Crystal  Space group  System  Theory  Result
CHf6N3  No. 6  +1.5% biaxial strain parallel to (100), zero out-of-plane strain  r2SCAN meta-GGA  average nearest-neighbour interatomic distance 2.270 Å; shortest Hf nearest-neighbour distance 2.262 Å; first-shell Hf bond distance (max.) 2.321 Å
MoSeTe3V  -  free-standing 2D crystal  GGA-PBEsol  average nearest-neighbour interatomic distance 2.588 Å; thickness between the outermost atoms 3.644 Å; a 3.420 Å; b-axis lattice constant 5.967 Å; average V-site bond length (6 nearest neighbors) 2.615 Å
CrN4Nb2W  No. 38  +2% biaxial strain parallel to (001), zero out-of-plane strain  GGA-PBEsol  average nearest-neighbour interatomic distance 2.168 Å; shortest N nearest-neighbour distance 2.155 Å; first-shell N bond distance (max.) 2.233 Å
MgGeO3  Cm  +4.5% shear strain between [010] and [100]  GGA-PBE  average nearest-neighbour interatomic distance 1.845 Å; shortest O nearest-neighbour distance 1.733 Å; first-shell O bond distance (max.) 2.200 Å
OZr3  No. 155  [0001], [1-100] shear strain component = +0.75%  GGA-PBE  average nearest-neighbour interatomic distance 2.272 Å; shortest O nearest-neighbour distance 2.268 Å; first-shell O bond distance (max.) 2.287 Å
Co4MnNi3  No. 115  +2% axial strain along [001] at fixed cross-section  GGA-PBEsol  average nearest-neighbour interatomic distance 2.448 Å; shortest Co nearest-neighbour distance 2.425 Å; first-shell Co bond distance (max.) 2.546 Å
GeHf2Si3Ti2  No. 6  [001], [010] shear strain component = +3.6%  GGA-PBE  average nearest-neighbour interatomic distance 2.544 Å; shortest Ge nearest-neighbour distance 2.539 Å; first-shell Ge bond distance (max.) 2.897 Å
OPtS  No. 129  using the ZrOS cell parameters  GGA-PBEsol  average nearest-neighbour interatomic distance 2.375 Å; average Pt-site bond length (4 nearest neighbors) 2.331 Å
Au2AgSn  P-6m2  on the lattice of Au2CuSn  GGA-PBEsol  average nearest-neighbour interatomic distance 2.680 Å; average Ag-site bond length (6 nearest neighbors) 2.672 Å
Mo2NbTi  No. 12  [001], [010] shear strain component = +1.5%  GGA-PBE  average nearest-neighbour interatomic distance 2.713 Å; shortest Ti nearest-neighbour distance 2.713 Å; first-shell Ti bond distance (max.) 3.227 Å
Ga3Al3NAs5  Pm  +2.4% uniaxial strain along [001], other dimensions held  GGA-PBEsol  average nearest-neighbour interatomic distance 2.286 Å; shortest Al nearest-neighbour distance 1.934 Å; first-shell Al bond distance (max.) 2.453 Å
SSeV  -  free-standing 2D crystal  r2SCAN meta-GGA  average nearest-neighbour interatomic distance 2.403 Å; thickness between the outermost atoms 3.185 Å; a 3.264 Å; b-axis lattice constant 5.654 Å; average V-site bond length (6 nearest neighbors) 2.429 Å
HfO8Ti3  No. 21  +3% biaxial strain parallel to (100), zero out-of-plane strain  GGA-PBEsol  average nearest-neighbour interatomic distance 1.979 Å; shortest O nearest-neighbour distance 1.950 Å; first-shell O bond distance (max.) 2.119 Å
B6N7Sc  No. 42  using the AlB6N7 cell parameters  r2SCAN+D3(BJ)  average nearest-neighbour interatomic distance 1.446 Å; average Sc-site bond length (3 nearest neighbors) 1.907 Å
O4PV  No. 65  +2.4% biaxial strain parallel to (001), zero out-of-plane strain  GGA-PBEsol  average nearest-neighbour interatomic distance 1.765 Å; shortest O nearest-neighbour distance 1.700 Å; first-shell O bond distance (max.) 1.759 Å
SnSiO4  Cmmm  +2.25% shear strain between [100] and [010]  GGA-PBEsol  average nearest-neighbour interatomic distance 1.839 Å; shortest Sn nearest-neighbour distance 2.020 Å; first-shell Sn bond distance (max.) 2.080 Å
ClGe2N  -  free-standing 2D crystal  GGA-PBE  average nearest-neighbour interatomic distance 2.132 Å; thickness between the outermost atoms 6.476 Å; a 3.356 Å; b-axis lattice constant 5.184 Å; average Cl-site bond length (2 nearest neighbors) 2.498 Å
Al3AuCo  No. 156  +2% axial strain along [0001] at fixed cross-section  DFT-LDA  average nearest-neighbour interatomic distance 2.472 Å; shortest Au nearest-neighbour distance 2.565 Å; first-shell Au bond distance (max.) 2.874 Å
BaHfSi3O9  P-6c2  +1.6% biaxial strain in the (0001) plane, other dimensions held  r2SCAN meta-GGA  average nearest-neighbour interatomic distance 1.744 Å; shortest Ba nearest-neighbour distance 2.843 Å; first-shell Ba bond distance (max.) 2.843 Å
Ge2Na6Zn  No. 12  using the Na6ZnSn2 cell parameters  r2SCAN meta-GGA  average nearest-neighbour interatomic distance 2.882 Å; avg. 1NN shell distance (Ge site) 2.422 Å
AlInSb2  No. 8  +1.5% biaxial strain parallel to (010), zero out-of-plane strain  GGA-PBEsol  average nearest-neighbour interatomic distance 2.733 Å; shortest Al nearest-neighbour distance 2.675 Å; first-shell Al bond distance (max.) 2.730 Å
Ag3AuSn4  No. 10  using the AuCu3Sn4 cell parameters  GGA-PBEsol  average nearest-neighbour interatomic distance 2.638 Å; average Ag-site bond length (8 nearest neighbors) 2.687 Å
As2Ba2Ca  No. 36  +3.6% biaxial strain parallel to (001), zero out-of-plane strain  GGA-PBEsol  average nearest-neighbour interatomic distance 3.081 Å; shortest Ca nearest-neighbour distance 2.924 Å; first-shell Ca bond distance (max.) 3.055 Å
HfO8Sn3  No. 25  using the HfZr3O8 cell parameters  GGA-PBE  average nearest-neighbour interatomic distance 2.053 Å; average Sn-site bond length (4 nearest neighbors) 2.061 Å